Simulation summary

When the reactant complex of the gas-phase oxidative addition Rh(C2H4)(acac) + H2S → RhH(C2H4)(acac)(SH) (singlet; acac: acetylacetonate) is calculated with ωB97M-V//ωB97X-D3(BJ) (remark: not checked against measurements), the enthalpy at 298 K relative to the separated reactants is -121.3 kJ/mol.
We ran ωB97M-V//ωB97X-D3(BJ) on the prereaction complex for gas-phase formation of Mo(OH)$_{3}$F$_{3}$ and HF from Mo(OH)$_{2}$F$_{4}$ and H$_{2}$O by protonolysis (S = 0) (remark: not checked against measurements) and found that its enthalpy at 298 K relative to the separated reactants is -46.1 kJ/mol.
When the reactant complex of the gas-phase reaction Ru(cyclo[CHCHCHCHN])(EtCp) + SiH(OSiH3)3 → RuH(cyclo[CHCHCHCHN]) + Si(OSiH3)3(cyclo[C(CH2CH3)CHCHCHCH]) (singlet; second reactant: a molecular model of a hydride; surface modeled: silica) is calculated with r²SCAN-D4//ωB97X-D3(BJ) (remark: not checked against measurements), the enthalpy at 298 K relative to the separated reactants is -32.1 kJ/mol.
We ran PBE0-D3(BJ)//ωB97X-D3(BJ) on the reactant complex of the gas-phase abstraction Sc(MeCp)3 + OH → Sc(cyclo[C(CH2)CHCHCHCH])(MeCp)2 + H2O (in the doublet electronic state) (remark: not checked against measurements) and found that its enthalpy at 298 K relative to the separated reactants is -233.7 kJ/mol.
When the product complex of the gas-phase silylation Ni(dmap)2 + Si2H6 → Ni(SiH3)(dmap) + SiH3OCH(CH2N(CH3)2)(CH3) (singlet; dmap: 1-dimethylamino-2-propoxide) is calculated with PBE0-D3(BJ)//ωB97X-D3(BJ) (ωB97X-V for some structures) (remark: not checked against measurements; spin-contaminated), the enthalpy at 298 K relative to the separated reactants is -45.4 kJ/mol.
We ran PBE0-D3(BJ)//ωB97X-D3(BJ) on the prereaction complex for gas-phase formation of SnF$_{4}$ and CH$_{4}$ from Sn(CH$_{3}$)F$_{3}$ and HF by protonolysis (S = 0) (remark: not checked against measurements) and found that its enthalpy at 298 K relative to the separated reactants is -27.6 kJ/mol.
We ran PW6B95-D3(BJ)//ωB97X-D3(BJ) on the product complex of the gas-phase ligand exchange Sc(N(CH3)2)3 + SiH2Cl2 → Sc(N(CH3)2)2Cl + SiH2ClN(CH3)2 (singlet) (remark: not checked against measurements) and found that its enthalpy at 298 K relative to the separated reactants is -223.8 kJ/mol.
We ran PBE0-D3(BJ)//ωB97X-D3(BJ) on the reactant-side complex (gas-phase ligand exchange, TiH$_{2}$F$_{2}$ + BH$_{3}$ → TiH$_{3}$F + BH$_{2}$F) (S = 0) (remark: not checked against measurements) and found that its enthalpy at 298 K relative to the separated reactants is -223.1 kJ/mol.
When the reactant-side complex (gas-phase ligand exchange, InH$_{2}$F + BH$_{3}$ → InH$_{3}$ + BH$_{2}$F) (S = 0) is calculated with PBE0-D3(BJ)//ωB97X-D3(BJ) (remark: not checked against measurements), the enthalpy at 298 K relative to the separated reactants is -126.0 kJ/mol.
We ran PW6B95-D3(BJ)//ωB97X-D3(BJ) on an intermediate of the gas-phase ligand exchange Ir(EtCp)(CO)2 + AlH3 → IrH(CO)2 + AlH2(EtCp) (S = 0, new bonds formed and old bonds not yet broken) (remark: not checked against measurements) and found that its enthalpy at 298 K relative to the separated reactants is -62.5 kJ/mol.
We ran PBE0-D3(BJ)//ωB97X-D3(BJ) on the gas-phase adduct of WBr2F3 with HF preceding protonolysis to WBrF4 and HBr (S = 1/2) (remark: not checked against measurements; strong spin-orbit coupling is left out) and found that its enthalpy at 298 K relative to the separated reactants is -40.4 kJ/mol.
When an intermediate of the gas-phase ligand exchange Ta(CH3O)5 + SiH3N(CH3)2 → Ta(N(CH3)2)(CH3O)4 + SiH3OCH3 (S = 0, new bonds formed and old bonds not yet broken) is calculated with PW6B95-D3(BJ)//ωB97X-D3(BJ) (remark: not checked against measurements), the enthalpy at 298 K relative to the separated reactants is -65.7 kJ/mol.
When an intermediate of the gas-phase oxidative addition Pt(acac)2 + CH4 → PtH(acac)2(CH3) (singlet, with both the old and the new bonds; acac: acetylacetonate) is calculated with ωB97M-V//ωB97X-D3(BJ) (remark: not checked against measurements), the enthalpy at 298 K relative to the separated reactants is 147.1 kJ/mol.
We ran ωB97M-V//ωB97X-D3(BJ) on the post-reaction complex of the gas-phase protolysis Si(OCH$_{3}$)$_{4}$ + N$_{2}$H$_{4}$ → Si(NHNH$_{2}$)(OCH$_{3}$)$_{3}$ + CH$_{3}$OH (S = 0) (remark: not checked against measurements) and found that its enthalpy at 298 K relative to the separated reactants is 19.6 kJ/mol.
We ran ωB97M-V//ωB97X-D3(BJ) on the encounter complex of RuH$_{2}$(PF$_{3}$)$_{3}$ and SiH$_{2}$Cl$_{2}$ en route to the oxidative-addition product RuH$_{2}$(SiH$_{2}$Cl)Cl(PF$_{3}$)$_{3}$ in the gas phase (S = 0) (remark: not checked against measurements) and found that its enthalpy at 298 K relative to the separated reactants is -118.6 kJ/mol.
We ran PBE0-D3(BJ)//ωB97X-D3(BJ) on the complex between the products W(OH)F$_{5}$ and SiF(OSiH$_{3}$)$_{3}$ of the gas-phase reaction of WF$_{6}$ with Si(OH)(OSiH$_{3}$)$_{3}$ (singlet; second reactant: a molecular model of a lone silanol; surface modeled: silica) (remark: not checked against measurements) and found that its enthalpy at 298 K relative to the separated reactants is -69.3 kJ/mol.
We ran ωB97M-V//ωB97X-D3(BJ) on the reactant complex of the gas-phase ligand exchange MoOCl3 + Al(N(CH3)2)3 → MoO(N(CH3)2)Cl2 + Al(N(CH3)2)2Cl (doublet) (remark: not checked against measurements) and found that its enthalpy at 298 K relative to the separated reactants is -175.0 kJ/mol.
When the product complex of the gas-phase reaction Ru(dmpd)2 + Si(NH2)4 → Ru(dmpd)(NH2) + Si(NH2)3(CH(C(CH2)(CH3))2) (singlet; second reactant: a molecular model of an amino group; surface modeled: silicon nitride; dmpd: 2,4-dimethylpentadienyl) is calculated with PBE0-D3(BJ)//ωB97X-D3(BJ) (remark: not checked against measurements), the enthalpy at 298 K relative to the separated reactants is 137.6 kJ/mol.
When the reactant complex of the gas-phase abstraction Sc(N(CH$_{3}$)$_{2}$)3 + CH$_{3}$ → Sc(CH$_{3}$NCH$_{2}$)(N(CH$_{3}$)$_{2}$)2 + CH$_{4}$ (in the doublet electronic state) is calculated with PBE0-D3(BJ)//ωB97X-D3(BJ) (remark: not checked against measurements), the enthalpy at 298 K relative to the separated reactants is -77.6 kJ/mol.
When the reactant complex of the gas-phase oxidative addition Ru(tmm)(CO)2 + PH3 → RuH(PH2)(tmm)(CO)2 (singlet; tmm: trimethylenemethane) is calculated with r²SCAN-D4//ωB97X-D3(BJ) (remark: not checked against measurements), the enthalpy at 298 K relative to the separated reactants is -168.9 kJ/mol.
When the post-reaction complex of the abstraction RuOF$_{4}$ + GeH$_{3}$ → RuOF$_{3}$ + GeH$_{3}$F in the gas phase (in the doublet electronic state) is calculated with ωB97M-V//ωB97X-D3(BJ) (remark: not checked against measurements), the enthalpy at 298 K relative to the separated reactants is -332.9 kJ/mol.
We ran PBE0-D3(BJ)//ωB97X-D3(BJ) on the reactant complex of the gas-phase ligand exchange V(N(CH3)2)4 + AlCl3 → V(N(CH3)2)3Cl + Al(N(CH3)2)Cl2 (in the doublet electronic state) (remark: not checked against measurements) and found that its enthalpy at 298 K relative to the separated reactants is -176.3 kJ/mol.
When the entrance-channel complex of the gas-phase abstraction reaction Zr(N(CH$_{3}$)$_{2}$)4 + H -> Zr(CH$_{3}$NCH$_{2}$)(N(CH$_{3}$)$_{2}$)3 + H$_{2}$ (in the doublet electronic state) is calculated with PW6B95-D3(BJ)//ωB97X-D3(BJ) (remark: not checked against measurements), the enthalpy at 298 K relative to the separated reactants is -45.7 kJ/mol.
We ran PBE0-D3(BJ)//ωB97X-D3(BJ) on an intermediate of the gas-phase ligand exchange Co(CH2CHCH2)(CO)3 + BCl3 → CoCl(CO)3 + BCl2CH2CHCH2 (singlet, with both the old and the new bonds) (remark: not checked against measurements) and found that its enthalpy at 298 K relative to the separated reactants is -17.8 kJ/mol.